| Crystal | Symmetry | Functional | Remark | Magnetic moment per atom [μ_B/atom] |
|---|---|---|---|---|
| CsSm2CuSe4 | Cmcm, #63 | DFT-PBE | 4f moments left out | 0.00 |